Calculated properties

Pt₃Ag₂ in R-3m, no. 166, point defect V_Pt⁰ (next to 6 Ag and 6 Pt), 35 atoms per supercell by r2SCAN -> density of states within about 0.4 eV of the Fermi energy 0.776 states/eV per atom
VSe₅ in Cmcm, no. 63 by rVV10 (remark: without LO-TO splitting) -> highest phonon wavenumber at q = 0 (without LO–TO splitting) 311 1/cm